Q: What does HSE06 ΔSCF on r2SCAN geometries give for the Ga_As defect in CuAu-I ordered In₀.₅Ga₀.₅As (In and Ga in alternate (001) planes (the real alloy is mostly random), charge 0, atom: As with 2 Ga at 2.50 to 2.51 Å and 2 In at 2.68 to 2.74 Å, 3.9 Å from the defect) (remark: such values missed their lab check; one k-point can split like atoms by about 0.3 eV)?
A: The As 3d binding energy shift with respect to the pristine bulk is 0.14 eV.

Task: estimate the HSE06 ΔSCF on r2SCAN geometries result for a Zn atom (with a share of the trapped electrons; neighbours O at 1.97, 1.97 and 2.03 Å; nearest metal In at 2.56 Å; 4.59 Å from the defect) at interstitial H (charge -1; as a hydroxyl; nearest metals Zn at 2.7 Å, In at 2.8 Å, In at 2.8 Å, In at 2.8 Å and Zn at 2.9 Å) in amorphous In-Ga-Zn oxide (In:Ga:Zn = 5:1:3) (remark: not checked against measurements; a learned potential made the glass; it may ionize in a larger cell; metals trap two of the electrons, and in HSE06 such forms are almost never as stable as charge +1; includes a lasting rearrangement of the glass; without the cell's charged background, about 0.2 eV higher per unit of positive charge).
Answer: Zn 2p core-level shift (CLS) from the mean Zn binding energy in the pristine film -0.19 eV

Q: What does transition-state theory on PBEsol with r2SCAN+rVV10's prefactor give for a Pt adatom on Mo(110) (remark: the same calculation in r2SCAN+rVV10 missed its lab check on barriers)?
A: The rate constant k_hop(25 °C) per path, easiest direction is 120 s⁻¹, the rate constant k_hop(100 °C) per path, easiest direction is 12000 s⁻¹, the rate constant k_hop(250 °C) per path, easiest direction is 2.3e+06 s⁻¹ and the rate constant k_hop(400 °C) per path, easiest direction is 4.1e+07 s⁻¹.

Task: estimate the ωB97X-D3(BJ) result for gaseous RuBr2(CO)4⁻ (doublet, in loosely held pieces, anion of: dibromotetracarbonylruthenium).
Answer: shortest Ru–Br interatomic distance 2.550 angstrom and shortest Ru–C interatomic distance 1.869 angstrom

Q: What does ωB97M-V with measured sublimation enthalpies give for the reaction Ru(C6H6)(chd)(g) + 6 N2H4(g) → Ru(s) + 12 HCN(g) + 13 H2(g) (chd: 1,3-cyclohexadiene) (remark: this method missed its lab check)?
A: The heat of reaction at 298 K (ΔH) is 8.99 eV.

Task: estimate the DFT (r2SCAN) result for interstitial B in C (Fd-3m) (in its lowest form at each charge).
Answer: relaxation volume for q = +1, EF at the VBM 11.2 Å3, trace of the relaxation volume tensor for q = +1, EF at the CBM 12.0 Å3, minimum dE_f/dε over defect orientations for biaxial tensile strain in the (001) plane, q = +1, EF at the VBM -680 meV/%, biaxial strain coefficient of the defect formation energy ((001) plane, tensile positive), highest value over all orientations, charge state +1, Fermi energy at the valence-band edge -328 meV/%, lowest slope of formation energy vs. tensile strain among defect orientations, uniaxial stress along [110], charge +1, Fermi level at the valence band maximum -336 meV/% and maximum strain derivative of the defect formation energy over orientations, uniaxial tension along [110], charge state +1, Fermi level at the VBM -111 meV/%

Q: What does PBEsol (partly with r2SCAN force constants) + T-matrix and Boltzmann transport give for the Cuᵢ defect in gallium(III) nitride (direction-averaged, defect charge +1, carrier-phonon scattering not included) (remark: the same calculation in r2SCAN missed its lab check on dopants that give free carriers; the defect's scattering is probably a little low)?
A: The lattice thermal conductivity (LTC) with 1 × 10^17 defects/cm^3 at T = 300 K is 224 W m⁻¹ K⁻¹, the κ_lat(300 K) at a defect concentration of 1×10¹⁸ cm⁻³ is 219 W m⁻¹ K⁻¹, the phononic thermal conductivity at 300 K with 1 × 10¹⁹ defects per cubic centimetre is 187 W m⁻¹ K⁻¹, the lattice thermal conductivity at 300 K for a defect concentration of 1 × 10²⁰ cm⁻³ is 104 W m⁻¹ K⁻¹ and the κL at 300 K with 1 × 10²¹ defects/cm³ is 40.7 W m⁻¹ K⁻¹.

Task: estimate the r2SCAN+rVV10 result for polar orthorhombic Hf₀.₅Zr₀.₅O₂ (space group 29) with a cation-site Ce fraction of 6.25% ((111) film, -3% biaxial strain, Hf₁₅Zr₁₅Ce₂O₆₄ SQS cell, homogeneous polarization switching via Pbcm with O crossing the cation planes) (remark: not checked against measurements).
Answer: energy barrier for polarization reversal 115.5 meV per formula unit, energy of the polarization-reversed state with respect to the starting state, for a fixed dopant arrangement 8.7 meV per formula unit, c-axis spontaneous polarization, half the polarization change on switching 65.7 μC/cm2 and spontaneous polarization Ps perpendicular to the film plane 39.7 μC/cm2

Task: estimate the rev-vdW-DF2//r2SCAN+rVV10 result for H₂ on fully dehydroxylated α-quartz SiO₂(0001), closed by siloxane bridges (adsorbed without dissociation, 0.70/nm²) (remark: not checked against measurements).
Answer: E_slab+ads − E_slab − E_ads,free -0.06 eV

Task: estimate the one-shot HSE06 on r2SCAN+rVV10 orbitals and geometries result for a free-standing (001) film of 8 cation layers cut from polar orthorhombic (Pca21) HfO2 (polar axis c, with 1 × (OH⁻ added on the positive face and H⁺ added on the negative face) per 26 Å² cell) (remark: this method missed its lab check; sensitive to the arrangement of H; the k-mesh can miss a band edge).
Answer: ionisation energy from the bulk band edge (polarisation's positive face) 7.74 eV and ionization energy from the bulk VBM at the negative polar surface 7.45 eV

Q: What does r2SCAN + spin-orbit coupling + Boltzmann transport with a constant relaxation time give for LiSr₂Ge₃ (Fmmm) (structure optimized with r2SCAN, axes chosen so that c > b > a) (remark: the same calculation in r2SCAN missed its lab check on Hall coefficients for a constant mean free path; the mean Hall coefficient's sign depends on the scattering that is assumed; so anisotropic that a polycrystal's value can lie far from the mean)?
A: The ordinary Hall coefficient for B ∥ a and ωcτ ≪ 1 at 295 K (RH < 0 for electrons) is -3.87 ×10⁻¹⁰ m³/C, the initial slope dρ_H/dB of the ordinary Hall resistivity for B ∥ b at 295 K (negative if electron-like) is -18.8 ×10⁻¹⁰ m³/C, the ordinary Hall coefficient R0 in the low-field limit (T = 295 K, H ∥ c, negative for electrons) is 62.0 ×10⁻¹⁰ m³/C and the ordinary ⟨RH⟩ (295 K, B → 0, orientation average) is 13.1 ×10⁻¹⁰ m³/C.

Task: estimate the PBEsol on r2SCAN geometries result for interstitial Li atom at an intrinsic stacking fault (ISF) on (111) in aluminium arsenide (F4̄3m) (charge state +1) (remark: not checked against measurements).
Answer: minimum segregation energy over sites in the planar fault, for the side of the polar fault on which the defect has the lower energy, negative if bound to the fault 0.032 eV and minimum segregation energy over sites near the planar fault, for the side of the polar fault on which the defect has the lower energy, negative if bound to the fault -0.003 eV

Task: estimate the ωB97X-D3(BJ) result for gaseous CF3CH2CHF2 (name: 1,1,1,3,3-pentafluoropropane).
Answer: shortest distance between bonded carbon and fluorine atoms 1.340 angstrom, longest C–F bond length 1.360 angstrom, R_C–H 1.091 angstrom and C–C bond length 1.516 angstrom

Task: estimate the TASK on r2SCAN+rVV10 geometries result for a short-circuited SrRuO₃/PbTiO₃/SrRuO₃ (001) capacitor with a tetragonal P4mm film and RuO₂-terminated electrodes (thickness 9 cation planes, terminated by PbO, SrRuO₃ in the cubic perovskite structure strained to match the ferroelectric, abrupt junctions, single-domain state) (remark: not checked against measurements; the film is so thin that its interfaces distort its middle).
Answer: out-of-plane electric field in the film (negative when opposite to the polarization) -4.2 MV/cm

Q: What does r2SCAN + one-dimensional multiphonon theory with HSE06 coupling give for the V_Si defect in elemental silicon (net spin moment: 0 μB for charge 0, 1 μB for charge -1) (remark: the spin is unsure; the carrier changes its orbital on the way; from an extrapolated curve; such values missed their lab check badly, and real capture can be far faster)?
A: The σn (direct multiphonon, 300 K, q = 0) is 1.8e-15 cm².

Task: estimate the LAK with a full core hole on r2SCAN geometries result for an O atom (of a hydroxyl; neighbours Zn at 2.03 Å (which has 4 O), Zn at 2.07 Å (4 O), In at 2.27 Å (6 O); H at 0.988 Å; 0.99 Å from the defect) at interstitial H (charge +1; as a hydroxyl; nearest metals Zn at 2.2 Å, Zn at 2.5 Å, Zn at 2.5 Å, In at 2.7 Å and Zn at 3.1 Å) in amorphous mixed oxide of indium, gallium and zinc in the atomic proportions 1:1:2 (broadening width 1 eV, energies corrected to reproduce the experimental peak in ZnO) (remark: not checked against measurements; a learned potential made the glass).
Answer: σ_abs at the only O K-edge peak 1.39 Mb